Simulation summary

We ran r2SCAN+rVV10 on a film of indium (001) on copper (100), coincidence cell 4 and found that its work of separation (WoS) is 2.16 J/m2, its shortest nearest-neighbour distance across the interface is 2.54 Å and its ΔΦ (In relative to Cu) is -0.475 eV.

We ran r2SCAN+rVV10 on diniobium carbide (0001) covered by copper (001) and found that its interfacial cleavage energy is 4.14 J/m2, its work of adhesion (capped at twice the metal surface energy) is 4.04 J/m2, its equilibrium wetting angle θ_eq is 0 ° and its interlayer distance at the interface is 2.20 Å.

We ran r2SCAN+rVV10 on a film of Ni₃Sn₄ (201̄) on AgScSe₂ (0001) (remark: this method failed a lab check: work of separation) and found that its work of separation (WoS) is 1.49 J/m2.

When a film of CoSn (101̄0) on aluminum (110), coincidence cell 4 is calculated with r2SCAN+rVV10, the work of separation (WoS) is 2.57 J/m2, the shortest nearest-neighbour distance across the interface is 2.27 Å and the ΔΦ (CoSn relative to Al) is 0.145 eV.

When Pnma Pd3B(001) on Fm-3m TiN(100) is calculated with r2SCAN+rVV10, the work of separation (WoS) is 2.11 J/m2, the shortest nearest-neighbour distance across the interface is 1.45 Å and the ΔΦ (Pd₃B relative to TiN) is 2.16 eV.

When a film of silver (111) on magnesium niobate (010), coincidence cell 3 is calculated with r2SCAN+rVV10 (remark: this method failed a lab check: work of separation), the work of separation (WoS) is 0.703 J/m2.

When a film of Ti₃O (0001) on copper (111) is calculated with r2SCAN+rVV10, the work of separation (WoS) is 4.12 J/m2, the shortest nearest-neighbour distance across the interface is 2.44 Å and the ΔΦ (Ti₃O relative to Cu) is -0.148 eV.

We ran r2SCAN+rVV10 on a film of zinc silicon nitride (010) on distrontium silicide (001), coincidence cell 2 and found that its work of separation (WoS) is 1.46 J/m2, its shortest nearest-neighbour distance across the interface is 1.82 Å and its interfacial dipole energy is 2.05 eV.

When C2/m TaAs2(20-1) on I4/mmm Pt2Si(112) is calculated with r2SCAN+rVV10, the work of separation (WoS) is 2.23 J/m2, the shortest nearest-neighbour distance across the interface is 2.41 Å and the ΔΦ (TaAs₂ relative to Pt₂Si) is -0.00408 eV.

When a film of aluminum arsenide (110) on rhombohedral molybdenum disulfide (0001) is calculated with r2SCAN+rVV10, the work of separation (WoS) is 0.254 J/m2, the shortest nearest-neighbour distance across the interface is 3.45 Å and the interfacial dipole energy is -0.114 eV.

When a film of cadmium metaarsenate (101̄0) on magnesium orthosilicate (010), coincidence cell 2 is calculated with r2SCAN+rVV10, the work of separation (WoS) is 1.98 J/m2, the shortest nearest-neighbour distance across the interface is 1.91 Å and the interfacial dipole energy is 3.59 eV.

When a film of aluminum (111) on La₁₀Si₈O₃ (101̄0), coincidence cell 2 is calculated with r2SCAN+rVV10, the work of separation (WoS) is 1.80 J/m2, the shortest nearest-neighbour distance across the interface is 2.62 Å and the ΔΦ (Al relative to La₁₀Si₈O₃) is 1.11 eV.